Computed values

When an isolated pair of neutral Mg and Ag atoms (lowest electronic state found, head-on collision, by centre-of-mass energy) is calculated with scalar-relativistic r2SCAN (remark: not checked against measurements), the distance of closest approach at 1000 eV is 0.514 Å and the distance of closest approach at 3000 eV is 0.3438 Å. When the isolated neutral Rb–Tc diatomic system (lowest electronic state found, head-on collision, by centre-of-mass energy) is calculated with scalar-relativistic PBE0 (remark: not checked against measurements), the distance of closest approach at 1000 eV is 0.649 Å and the distance of closest approach at 3000 eV is 0.4648 Å. When an isolated pair of neutral Ag and Sn atoms (lowest electronic state found, head-on collision, by centre-of-mass energy) is calculated with scalar-relativistic r2SCAN (remark: not checked against measurements), the distance of closest approach at 1 eV is 2.015 Å, the distance of closest approach at 3 eV is 1.909 Å, the distance of closest approach at 10 eV is 1.718 Å, the distance of closest approach at 30 eV is 1.492 Å, the distance of closest approach at 100 eV is 1.227 Å and the distance of closest approach at 300 eV is 0.972 Å. We ran scalar-relativistic Hartree-Fock on the isolated neutral Ag–Sb diatomic system (lowest electronic state found, head-on collision, by centre-of-mass energy) (remark: not checked against measurements) and found that its distance of closest approach at 1000 eV is 0.722 Å and its distance of closest approach at 3000 eV is 0.522 Å. When the isolated neutral C–F diatomic system (lowest electronic state found, head-on collision, by centre-of-mass energy) is calculated with scalar-relativistic ωB97M-V (remark: not checked against measurements), the distance of closest approach at 1 eV is 0.929 Å, the distance of closest approach at 3 eV is 0.899 Å, the distance of closest approach at 10 eV is 0.826 Å, the distance of closest approach at 30 eV is 0.715 Å, the distance of closest approach at 100 eV is 0.557 Å and the distance of closest approach at 300 eV is 0.4008 Å. We ran scalar-relativistic ωB97M-V on the isolated neutral Xe–Pt diatomic system (lowest electronic state found, head-on collision, by centre-of-mass energy) (remark: not checked against measurements; lacks spin-orbit coupling, which matters here) and found that its distance of closest approach at 1 eV is 2.095 Å, its distance of closest approach at 3 eV is 1.970 Å, its distance of closest approach at 10 eV is 1.770 Å, its distance of closest approach at 30 eV is 1.545 Å and its distance of closest approach at 100 eV is 1.275 Å. We ran scalar-relativistic CCSD(T) on the isolated neutral Sr–Cd diatomic system (lowest electronic state found, head-on collision, by centre-of-mass energy) (remark: not checked against measurements; less sure, as one determinant describes the pair poorly) and found that its distance of closest approach at 30 eV is 1.514 Å. We ran scalar-relativistic Hartree-Fock on an isolated pair of neutral Ni and Nb atoms (lowest electronic state found, head-on collision, by centre-of-mass energy) (remark: not checked against measurements) and found that its distance of closest approach at 3000 eV is 0.4217 Å.